r2SCAN gives the (110) surface of Ni2Cu3 (space group I4/mmm) (5.3 Å film) an E_vac − EF of 4.82 eV.
PBEsol predicts that a thin film exposing the (110) face of boron nitride (BN) (about 9 Å thick, with In for the outermost B) has an E_vac − EF of 4.17 eV.
PBE gives the (11-20) surface of HfNb2 (space group P-3m1) (9.4 Å film) an E_vac − EF of 4.73 eV.
PBEsol predicts that a thin film exposing the (010) face of Be3O4Zn (about 10 Å thick (on the ordered crystal's own axes)) has an E_vac − EF of 4.48 eV.
PBE predicts that a rhombohedral CuZn(10-10) slab (space group No. 166) (3.8 Å film) has an E_vac − EF of 4.19 eV.
r²SCAN+SOC predicts that the (110) surface of Th (space group Fm-3m) (10.5 Å film) has an E_vac − EF of 3.04 eV. Experiment gives Th (Fm-3m) a work function of 3.4 eV (value at 0 K).
PBE predicts that a thin film exposing the (001) face of AuHf2 (about 12 Å thick) has an E_vac − EF of 4.05 eV.
PBE gives a sheet of YCBr an E_vac − EF of 4.49 eV.